Calculated properties

An O atom (of a hydroxyl; neighbours Zn at 2.02 Å (which has 4 O), Zn at 2.12 Å (4 O), In at 2.15 Å (5 O); H at 0.978 Å; 0.98 Å from the defect) at interstitial H (charge +1; as a hydroxyl; nearest metals Zn at 2.3 Å, Zn at 2.4 Å, In at 2.6 Å, Zn at 2.7 Å and Ga at 2.9 Å) in a-InGaZnO4 (low density, 4.75 g/cc) was studied in LAK with a full core hole on r²SCAN geometries (remark: such values missed their lab check; a learned potential made the glass), where its defect-induced shift of the same atom's O K-edge onset equals 2.53 eV and its change in oxygen K-edge X-ray absorption centroid energy from that of the same atom without the defect equals 0.99 eV.
Within r²SCAN with half a core hole, an O atom (neighbours Zn at 1.98 Å (which has 4 O), In at 2.06 Å (5 O), Zn at 2.07 Å (4 O), In at 2.17 Å (5 O); 3.47 Å from the defect) at an O vacancy (charge +2; the missing O was bonded to 1 In and 3 Zn; nearest metals Zn at 1.7 Å, In at 2.0 Å, Zn at 2.6 Å, Zn at 3.1 Å and Zn at 3.2 Å) in amorphous ternary oxide containing indium and zinc in a mole ratio of 1 to 3 (remark: such values missed their lab check; a learned potential made the glass) is found to have a defect-induced shift of the same atom's O K-edge onset of -0.32 eV and a change in oxygen K-edge X-ray absorption centroid energy from that of the same atom without the defect of 0.27 eV.